DFT results

We ran r2SCAN+rVV10//rev-vdW-DF2 on A15 Mo3Al [Pm-3n] and found that its formation enthalpy is -0.25 eV atom⁻¹.

When tetragonal NbAl3 (niobium trialuminide) [I4/mmm] is calculated with r2SCAN+rVV10 on rescaled r2SCAN geometries, the formation enthalpy is -0.48 eV atom⁻¹.

When triclinic RuP3 [P-1] is calculated with RPBE//rev-vdW-DF2 (remark: not checked against measurements), the formation enthalpy (from solid Ru and black phosphorus) is -0.53 eV atom⁻¹.

When monoclinic Nb6C5 [C2/m] is calculated with optB88-vdW//rev-vdW-DF2 (remark: not checked against measurements), the formation enthalpy is -0.66 eV atom⁻¹.